Compound	Case	Method	Remark	Result
In-Ga-Zn oxide (amorphous, 1:1:2 metal atomic ratio)	In atom (neighbours O at 2.14, 2.16, 2.18, 2.21, 2.22 and 2.44 Å; nearest metal In at 3.20 Å; 5.08 Å from the defect) at an O vacancy (charge +1; the missing O was bonded to 2 In and 2 Zn; nearest metals Zn at 1.7 Å, In at 2.3 Å, In at 2.8 Å, Zn at 3.1 Å and Ga at 3.1 Å)	LAK on r2SCAN geometries	a learned potential made the glass; it may ionize in a larger cell; this form is never the stable one in HSE06	local s spin magnetization inside the PAW sphere 0.003 electrons; p-orbital spin population in the atom's PAW sphere 0.000 electrons; on-site d spin population (PAW sphere) 0.000 electrons
In-Ga-Zn oxide (amorphous, 2:1:1 metal atomic ratio)	Zn atom (neighbours O at 1.87, 1.93, 1.96 and 1.99 Å; nearest metal In at 3.05 Å; 3.72 Å from the defect) at interstitial H (charge 0; as H on metal; nearest metals Zn at 1.7 Å, In at 2.1 Å, Zn at 2.6 Å, In at 2.8 Å and In at 3.0 Å)	LAK on r2SCAN geometries	a learned potential made the glass; the structure isn't a minimum in HSE06; this form is never the stable one in HSE06	local s spin magnetization inside the PAW sphere -0.002 electrons; p-orbital spin population in the atom's PAW sphere 0.000 electrons; on-site d spin population (PAW sphere) 0.013 electrons
In-Ga-Zn oxide (amorphous, 1:3:6 metal atomic ratio)	O atom (neighbours Zn at 1.83 Å (which has 2 O), Zn at 1.92 Å (4 O), Zn at 2.00 Å (4 O), Zn at 2.48 Å (4 O); 4.19 Å from the defect) at an O vacancy holding one H (charge 0; as H on metal; the missing O was bonded to 2 Ga and 1 Zn; nearest metals Ga at 1.8 Å, Zn at 2.0 Å, Ga at 2.4 Å, Zn at 2.5 Å and Zn at 3.1 Å)	LAK on r2SCAN geometries	a learned potential made the glass; it may ionize in a larger cell; this form is never the stable one in HSE06	local s spin magnetization inside the PAW sphere 0.006 electrons; p-orbital spin population in the atom's PAW sphere 0.058 electrons
amorphous In-Ga-Zn oxide (In:Ga:Zn = 1:4:1)	In atom (neighbours O at 2.06, 2.12, 2.16, 2.18 and 2.24 Å; nearest metal Zn at 2.92 Å; 4.49 Å from the defect) at interstitial H (charge 0; as a hydroxyl; nearest metals Ga at 2.1 Å, Ga at 2.4 Å, Zn at 2.4 Å, Ga at 2.6 Å and Ga at 3.3 Å)	HSE06 on r2SCAN geometries	a learned potential made the glass; it may ionize in a larger cell; this form is never the stable one in HSE06	local s spin magnetization inside the PAW sphere 0.001 electrons; p-orbital spin population in the atom's PAW sphere 0.000 electrons; on-site d spin population (PAW sphere) 0.000 electrons
In-Ga-Zn oxide (amorphous, 2:3:1 metal atomic ratio)	In atom (neighbours O at 2.06, 2.08, 2.18, 2.20 and 2.37 Å; nearest metal Zn at 3.25 Å; 4.43 Å from the defect) at an O vacancy (charge +1; the missing O was bonded to 2 In and 2 Ga; nearest metals Ga at 1.8 Å, Ga at 2.1 Å, In at 2.2 Å, In at 2.5 Å and Zn at 3.3 Å)	LAK on r2SCAN geometries	a learned potential made the glass; this form is never the stable one in HSE06	local s spin magnetization inside the PAW sphere 0.004 electrons; p-orbital spin population in the atom's PAW sphere 0.002 electrons; on-site d spin population (PAW sphere) 0.001 electrons
InGaZnO$_4$ (amorphous, quench rate = 3 K/ps)	Zn atom (neighbours O at 1.92, 1.97, 1.97 and 2.12 Å; nearest metal Ga at 2.84 Å; 5.42 Å from the defect) at an O vacancy holding two H (charge +1; as H2; the missing O was bonded to 1 In, 1 Ga and 1 Zn; nearest metals In at 2.1 Å, Zn at 2.4 Å, Zn at 2.9 Å, Ga at 3.0 Å and Ga at 3.2 Å)	LAK on r2SCAN geometries	a learned potential made the glass; it may ionize in a larger cell; this form is never the stable one in HSE06	local s spin magnetization inside the PAW sphere 0.002 electrons; p-orbital spin population in the atom's PAW sphere 0.001 electrons; on-site d spin population (PAW sphere) 0.001 electrons
In-Ga-Zn oxide (amorphous, 2:2:1 metal atomic ratio)	In atom (neighbours O at 2.11, 2.16, 2.16, 2.17, 2.28 and 2.39 Å; nearest metal Ga at 3.06 Å; 2.95 Å from the defect) at interstitial H (charge 0; as H on metal; nearest metals Zn at 1.7 Å, Ga at 1.9 Å, In at 2.9 Å, Ga at 3.1 Å and In at 3.1 Å)	LAK on r2SCAN geometries	a learned potential made the glass; the structure isn't a minimum in HSE06; this form is never the stable one in HSE06	local s spin magnetization inside the PAW sphere -0.002 electrons; p-orbital spin population in the atom's PAW sphere -0.002 electrons; on-site d spin population (PAW sphere) 0.000 electrons
In-Ga-Zn oxide (amorphous, 1:2:1 metal atomic ratio)	H atom (neighbours In at 1.86 Å (which has 4 O), Zn at 1.87 Å (3 O), Ga at 2.19 Å (3 O); nearest O at 2.68 and 2.73 Å) at an O vacancy holding one H (charge 0; as H on metal; the missing O was bonded to 2 In and 1 Ga; nearest metals Zn at 1.7 Å, Ga at 1.9 Å, In at 2.4 Å, In at 2.5 Å and In at 3.8 Å)	LAK on r2SCAN geometries	a learned potential made the glass; it may ionize in a larger cell; this form is never the stable one in HSE06	local s spin magnetization inside the PAW sphere 0.008 electrons
In-Ga-Zn oxide (amorphous, 5:1:6 metal atomic ratio)	O atom (neighbours Zn at 1.98 Å (which has 5 O), In at 2.19 Å (4 O), In at 2.23 Å (6 O), In at 2.29 Å (5 O); 3.08 Å from the defect) at an O vacancy (charge +1; the missing O was bonded to 2 In and 2 Zn; nearest metals Zn at 2.0 Å, In at 2.0 Å, In at 2.1 Å, Zn at 2.2 Å and Zn at 3.1 Å)	DFT (r2SCAN)	a learned potential made the glass; it may ionize in a larger cell; this form is never the stable one in HSE06	local s spin magnetization inside the PAW sphere 0.007 electrons; p-orbital spin population in the atom's PAW sphere 0.065 electrons
In-Ga-Zn oxide (amorphous, 1:3:2 metal atomic ratio)	Zn atom (neighbours O at 1.92, 1.92 and 1.97 Å; H at 1.80 and 1.92 Å; nearest metal Zn at 2.94 Å; 1.8 Å from the defect) at an O vacancy holding two H (charge +1; as two H on metals; the missing O was bonded to 1 In, 1 Ga and 2 Zn; nearest metals Ga at 1.7 Å, Zn at 1.9 Å, Zn at 2.3 Å, In at 2.8 Å and Zn at 3.5 Å)	DFT (r2SCAN)	a learned potential made the glass; this form is never the stable one in HSE06	local s spin magnetization inside the PAW sphere -0.003 electrons; p-orbital spin population in the atom's PAW sphere 0.013 electrons; on-site d spin population (PAW sphere) 0.048 electrons
amorphous Ga-Zn oxide (Ga:Zn = 5:1)	Ga atom (neighbours O at 1.84, 1.88, 1.89 and 1.98 Å; nearest metal Ga at 2.89 Å; 1.8 Å from the defect) at an O vacancy (charge +1; the missing O was bonded to 3 Ga; nearest metals Ga at 1.8 Å, Ga at 1.9 Å, Ga at 2.5 Å, Zn at 3.1 Å and Ga at 3.4 Å)	LAK on r2SCAN geometries	a learned potential made the glass; this form is never the stable one in HSE06	local s spin magnetization inside the PAW sphere 0.025 electrons; p-orbital spin population in the atom's PAW sphere 0.027 electrons; on-site d spin population (PAW sphere) 0.010 electrons
amorphous indium zinc oxide with an atomic In:Zn ratio of 1:5	Zn atom (neighbours O at 1.96, 1.97, 2.06 and 2.31 Å; H at 1.73 Å; nearest metal Zn at 2.67 Å; 1.73 Å from the defect) at interstitial H (charge 0; as H on metal; nearest metals Zn at 1.7 Å, Zn at 1.7 Å, Zn at 2.6 Å, Zn at 2.8 Å and Zn at 2.9 Å)	HSE06 on r2SCAN geometries	a learned potential made the glass; this form is never the stable one in HSE06	local s spin magnetization inside the PAW sphere -0.007 electrons; p-orbital spin population in the atom's PAW sphere 0.013 electrons; on-site d spin population (PAW sphere) 0.043 electrons
amorphous In-Ga-Zn oxide (In:Ga:Zn = 5:1:3)	Ga atom (neighbours O at 1.82, 1.86 and 1.87 Å; nearest metal Zn at 2.63 Å; 1.84 Å from the defect) with the most spin in its sphere at an O vacancy (charge +1; the missing O was bonded to 2 In, 1 Ga and 1 Zn; nearest metals Ga at 1.8 Å, Zn at 2.0 Å, In at 2.5 Å, In at 3.0 Å and Ga at 3.5 Å)	LAK on r2SCAN geometries	a learned potential made the glass; this form is never the stable one in HSE06	local s spin magnetization inside the PAW sphere 0.074 electrons; p-orbital spin population in the atom's PAW sphere 0.110 electrons; on-site d spin population (PAW sphere) 0.007 electrons
amorphous Ga-Zn oxide (Ga:Zn = 1:5)	Zn atom (neighbours O at 1.89, 2.00, 2.01 and 2.05 Å; nearest metal Zn at 2.82 Å; 2.89 Å from the defect) at interstitial H (charge 0; as H on metal; nearest metals Zn at 1.8 Å, Zn at 1.8 Å, Zn at 2.7 Å, Zn at 2.9 Å and Zn at 2.9 Å)	DFT (r2SCAN)	a learned potential made the glass; this form is never the stable one in HSE06	local s spin magnetization inside the PAW sphere -0.001 electrons; p-orbital spin population in the atom's PAW sphere -0.001 electrons; on-site d spin population (PAW sphere) 0.002 electrons
amorphous Ga-Zn oxide (Ga:Zn = 1:2)	O atom (neighbours Ga at 1.87 Å (which has 4 O), Ga at 1.95 Å (6 O), Zn at 2.06 Å (4 O), Zn at 2.08 Å (4 O); 3.28 Å from the defect) at an O vacancy (charge +1; the missing O was bonded to 2 Ga and 1 Zn; nearest metals Zn at 1.8 Å, Ga at 1.9 Å, Ga at 2.3 Å, Zn at 2.8 Å and Ga at 3.4 Å)	DFT (r2SCAN)	a learned potential made the glass; it may ionize in a larger cell; this form is never the stable one in HSE06	local s spin magnetization inside the PAW sphere 0.004 electrons; p-orbital spin population in the atom's PAW sphere 0.031 electrons
amorphous indium zinc oxide with an atomic In:Zn ratio of 2:1	O atom (neighbours In at 2.10 Å (which has 6 O), Zn at 2.11 Å (5 O), In at 2.12 Å (6 O), In at 2.23 Å (4 O); 2.9 Å from the defect) at an O vacancy (charge +1; the missing O was bonded to 2 In and 1 Zn; nearest metals Zn at 2.0 Å, In at 2.0 Å, In at 2.0 Å, In at 3.6 Å and Zn at 3.6 Å)	LAK on r2SCAN geometries	a learned potential made the glass; the structure isn't a minimum in HSE06; it may ionize in a larger cell; this form is never the stable one in HSE06	local s spin magnetization inside the PAW sphere 0.008 electrons; p-orbital spin population in the atom's PAW sphere 0.070 electrons